{"compound": "PtPdGe2", "space_group": "P21/c, No. 14", "system": "2 + 2 superlattice", "method": "MACE-MPA-0 (machine-learned potential)", "formation energy from the elements [eV/atom]": -0.48}
{"compound": "Zn2HgCdTe4", "space_group": "P3m1, No. 156", "system": "2 + 2 superlattice", "method": "GGA-PBEsol", "atomic volume [Å3/atom]": 31.1}
{"compound": "Cu4YCeSi2Ge2", "space_group": "P4mm, No. 99", "system": "1 + 1 superlattice", "method": "GGA-PBEsol", "D(E) averaged from about 0.4 eV below to about 0.4 eV above EF [states/eV per atom]": 0.690, "spin polarization ratio near the Fermi energy [%]": 29.16, "largest atomic spin magnetic moment [μB]": 0.326}
{"compound": "In2ZnS4", "system": "freestanding sheet, two layers, turned 180°, S over a deeper S", "method": "GGA-PBEsol", "remark": "doubtful", "workfunction [eV]": 6.87}
{"compound": "WS2", "space_group": "P63/mmc, No. 194", "method": "PBE+D3(BJ)", "calculated energy gap [eV]": 0.88, "observed": "band gap 1.35 eV (indirect, bulk)"}
{"compound": "WSe2", "system": "sheet", "method": "LDA (VWN)", "calculated energy gap [eV]": 1.62}
{"compound": "ordered Ba0.5Sr0.5Al4", "space_group": "P4/mmm, No. 123", "system": "1 + 1 superlattice", "method": "GGA-PBEsol", "D(E) averaged from about 0.4 eV below to about 0.4 eV above EF [states/eV per atom]": 0.277}
{"compound": "ordered Pt3Sb0.5As0.5", "space_group": "P4/nmm, No. 129", "system": "2 + 2 superlattice", "method": "PET-OMat-S (machine-learned potential)", "atomic volume [Å3/atom]": 16.7}
{"compound": "Ag2K4AsP", "space_group": "Amm2, No. 38", "system": "1 + 1 superlattice", "method": "r²SCAN", "effective mass of electrons [mₑ]": 0.40}
{"compound": "ordered Mg0.5Zn0.5O", "space_group": "P-4m2, No. 115", "method": "DFT-LDA", "formation energy from the elements [eV/atom]": -2.35}
{"compound": "WMoS2Te2", "space_group": "P3m1", "method": "PBE+D3(BJ)", "atomic volume [Å3/atom]": 20.4}
{"compound": "CuCoAs4", "space_group": "P-1, No. 2", "method": "SCAN", "D(E) averaged from about 0.4 eV below to about 0.4 eV above EF [states/eV per atom]": 0.249}